Simulation summary

compound	space group	system	functional	remark	calculated E_gap [eV]
InGaSbBi	P3m1, #156	3 + 3 superlattice	HSE06	doubtful: the step to a band edge, which was taken from another method's bands, may not hold here	0.0